First-principles data

Q: What does DFT (LDA) give for the In3Al2As4Sb(100) surface (space group Imm2, orthorhombic) (film thickness 8.5 Å)?
A: The E_vac − E_CBM is 4.20 eV.

Q: What does PET-MAD-S 1.6+D3(BJ) (machine-learned potential) give for the (100) surface of ZrSnO4 (space group I-4m2) (4.0 Å film)?
A: The E_surf is 1.12 J m-2.

Q: What does DFT-PBEsol give for a (110) film of ThSb (about 11 Å thick, with La for the outermost Th)?
A: The electronic DOS in a window of about ±0.2 eV centered on the Fermi energy is 0.796 states/eV per atom.

Task: estimate the MS0 result for an oxygen atom occupying a nitrogen lattice site (O_N) (site 3 of 4) in In3N2P (space group P1, triclinic) (1 in every 8 substituted) (remark: doubtful: it includes the strain energy of another functional's geometry).
Answer: substitution energy -2.58 eV